transition-state theory on r2SCAN+rVV10 run on clean (0001) facet of Ru, reaction [C9H15N2]* + Hf(NMe2)4 → NMe2* + [C9H15N2]Hf(NMe2)3* (Hf(NMe2)4 = tetrakis(dimethylamido)hafnium) at a full inhibitor layer of 1,3-diisopropylimidazol-2-ylidene (bound by IiPr → C9H15N2* + ½ H2; 1.9 per nm²), 1.57 nm² supercell, gas pressure 10 Pa (remark: not checked against measurements; from a constrained structure, not a true saddle; with estimated vibrations) finished: log10 of the forward prefactor in s⁻¹ at 250 °C, with the adsorbed state as the initial state = 8.6, log10 of the forward rate constant from the adsorbed state (s⁻¹) at 250 °C = -29.8
transition-state theory on r2SCAN+rVV10 run on TiN(111) capped by 1 ML O in the next-layer N positions, with one in three O bearing H, reaction O-H* + Ru(PhEt)(Et-chd) → O-Ru(PhEt)(Et-chd·H)* (Ru(PhEt)(Et-chd) = (1-ethyl-1,4-cyclohexadiene)(ethylbenzene)ruthenium), 0.93 nm² supercell, gas pressure 10 Pa (remark: this method missed its lab check on sticking probabilities; a higher saddle may lie on the way; crowded by its periodic images; with estimated vibrations) finished: log10 of the forward prefactor in s⁻¹ at 250 °C, with the adsorbed state as the initial state = 10.5, log10 of the forward rate constant from the adsorbed state (s⁻¹) at 250 °C = -6.1